DFT results

Compound  Space group  Case  Functional  Result  lab value
γ-Si₃N₄  Fd3̄m  at 4.5 GPa  PBEsol  lowest optical phonon at the zone centre (negative if imaginary) 313.1 cm⁻¹; mean electronic relative permittivity 5.259  Si3N4 (phase not stated) at ambient pressure: electronic permittivity 4
ordered Sn₀.₅Si₀.₅O₂  Cmmm  -1.5% isotropic strain within the (010) plane  PBEsol  lowest optical phonon at the zone centre (negative if imaginary) 100.8 cm⁻¹; mean electronic relative permittivity 3.960  -
manganese zinc oxide (MnZn₅O₆)  P3m1  -  PET-OMat-S (machine-learned potential)  lowest optical phonon at the zone centre (negative if imaginary) 47.29 cm⁻¹  -
cadmium tin phosphide (CdSnP₂)  P4̄m2  at 2 GPa  PBE  lowest optical phonon at the zone centre (negative if imaginary) 53.73 cm⁻¹  -
barium strontium bismuth chloride (BaSrBiCl)  P4/mmm  -  r2SCAN  lowest optical phonon at the zone centre (negative if imaginary) 21.64 cm⁻¹  -
TaNbCN  P4/mmm  -  PBE  lowest optical phonon at the zone centre (negative if imaginary) 119.4 cm⁻¹  -
Fe₃Co₂Cu₇ intermetallic  P4̄m2  -  MACE-MPA-0 (machine-learned potential)  lowest optical phonon at the zone centre (negative if imaginary) 91.15 cm⁻¹  -
Mg₂PBr  P6̄m2  -  PBEsol  lowest optical phonon at the zone centre (negative if imaginary) 65.73 cm⁻¹  -
Cd₂Zn₂Se₃Te  Pmm2  shear strain of +2.4% between the [001] and [010] directions  PBE  lowest optical phonon at the zone centre (negative if imaginary) 38.37 cm⁻¹  -
PdLi₃ intermetallic  Pm3̄m  -  PBEsol  lowest optical phonon at the zone centre (negative if imaginary) 215.1 cm⁻¹  -
Fe₅CoPtCu intermetallic  P4/mmm  -  SevenNet-0 (machine-learned potential)  lowest optical phonon at the zone centre (negative if imaginary) 77.85 cm⁻¹  -
CrOBr  -  2D form  MACE-MPA-0 (machine-learned potential)  lowest optical phonon at the zone centre (negative if imaginary) 54.90 cm⁻¹  -
RuCuAl₂ intermetallic  P4/mmm  -3% isotropic strain within the (100) plane  PBEsol  lowest optical phonon at the zone centre (negative if imaginary) 155.6 cm⁻¹  -
Mg₃PAs  Pmm2  +3% isotropic strain within the (010) plane  PBEsol  lowest optical phonon at the zone centre (negative if imaginary) 97.99 cm⁻¹  -
SiGe  P3m1  +3% biaxial strain in the (0001) plane  LDA  lowest optical phonon at the zone centre (negative if imaginary) 59.17 cm⁻¹  -
PbSbS₂Br  C2/m  -  PBEsol  lowest optical phonon at the zone centre (negative if imaginary) 19.31 cm⁻¹  -